Simulation summary

When NaAgO2 (space group C2/m) is calculated with PET-OMat-S (machine-learned potential) (remark: without LO-TO splitting), the highest phonon wavenumber at q = 0 (without LO–TO splitting) is 554 cm⁻¹.
When lead titanium oxide (PbTiO$_{3}$) (space group Amm2, no. 38) (under biaxial strain of +1.5% in the (001) plane, other dimensions fixed) is calculated with PBE, the strain energy per atom is 5.007 meV per atom and the average in-plane stress (tensile positive) is 4.345 GPa.
When Cu$_{4}$Ga$_{2}$O$_{7}$ (space group P6$_{3}$/mmc, no. 194) is calculated with PBEsol, the D(E) averaged from about 0.4 eV below to about 0.4 eV above E$_{F}$ is 0.703 states/eV per atom, the spin polarization near the Fermi level is -28.82 % and the maximum local spin moment is 0.442 μ_B.
We ran LDA on SrCl2 (space group P42/mnm) (remark: doubtful: it includes the strain energy of another functional's geometry) and found that its relative energy E$_{rel}$ (reference: Pnnm structure) is 3.78 meV per atom.